DFT results

| Formula | System | Functional | Remark | Result |
|---|---|---|---|---|
| Si₀.₅Ge₀.₅(100) with each dimer bearing OH at its Si end and H at its Ge end, on alternating sides from dimer to dimer along the row | band of the Ge-H stretch of GeH bonded to three Si (one mode per cell) at the reacting site before the step O-H* + MoO2Cl2 → O-MoO2Cl* + HCl, 1.2 nm² cell | DFT-PBEsol | one random arrangement of the alloy | average length of the stretching bonds 1.551 Å |
| bare α-Al2O3(0001) | band of the symmetric Si-C stretch of CH3 bonded to Si (mixed with the Al-O stretch of O bonded to three Al and Si; one mode per cell) at the reacting site after the step SiMe3Cl → SiMe3* + Cl*, 1.4 nm² cell | rev-vdW-DF2 | other bonds also changed, which the equation doesn't show; the product may have lower forms | average length of the stretching bonds 1.894 Å |
| α-cristobalite SiO2(101) with 4.9 single silanols per nm² | band of the Si-O stretch of OH bonded to Si (mixed with the bend of OH bonded to Si; motion of the slab's own bonds; 7 modes per cell) at the reacting site after the step O-MoOCl3* + NH3 → O-MoOCl2(NH2)* + HCl (earlier: MoOCl4 binds at O-H and loses Cl as HCl), 1.6 nm² cell | rev-vdW-DF2 | the product may have lower forms | average length of the stretching bonds 1.643 Å |
| InGaZnO₄ (amorphous, surface OH: 6.9 nm⁻²) | band of the O-H stretch of OH bonded to two Zn (one mode per cell) at the reacting site after the step O-H* + O-SiH2(NEt2)* → (O)2SiH2* + HNEt2 (earlier: SiH2(NEt2)2 binds at O-H and loses NEt2 as HNEt2), 1.2 nm² cell | DFT-PBEsol | one small patch, and a learned potential made the glass; the product may have lower forms | average length of the stretching bonds 0.975 Å |
| uncovered (110) face of molybdenum | band of the Ti-Cl stretch of Cl bonded to Mo and Ti (one mode per cell) at the reacting site before the step TiCl3* → TiCl2* + Cl* (earlier: TiCl4 dissociates at its bond to Cl), 1.1 nm² cell | r2SCAN+rVV10 | - | average length of the stretching bonds 2.316 Å; interatomic force constant along the bond axis, from the Cartesian Hessian 7.9 eV/Å²; relative contribution of the named vibration to the band 77 % |
| HfO₂ (amorphous, surface OH: 6.7 nm⁻²) | band of the antisymmetric Hf-O stretch of OH bonded to two Hf (the higher in wavenumber of 2 such; one mode per cell) at the reacting site after the step O-HfCl3* + H2O → O-HfCl2(OH)* + HCl (earlier: HfCl4 binds at O-H and loses Cl as HCl), 1.2 nm² cell | DFT-PBEsol | one small patch, and a learned potential made the glass; the product may have lower forms | average length of the stretching bonds 2.075 Å |
| β-Si₃N₄(0001) with 6.0 NH₂/nm² and 6.0 NH/nm² | band of the antisymmetric Si-N stretch of NH bonded to two Si (one mode per cell) at the reacting site before the step Ru(chd)(CO)3 → Ru(chd)(CO)2* + CO (chd = 1,3-cyclohexadiene), 1.5 nm² cell | rev-vdW-DF2 | - | average length of the stretching bonds 1.718 Å |
| uncovered (0001) face of ruthenium | band of the symmetric Ru-F stretch of F bonded to three Ru (3 modes per cell) at the reacting site after the step WF4* → WF3* + F* (earlier: WF6 dissociates at its bond to F, then the fragment gives F to the face), 1.0 nm² cell | rev-vdW-DF2 | the product may have lower forms | average length of the stretching bonds 2.250 Å |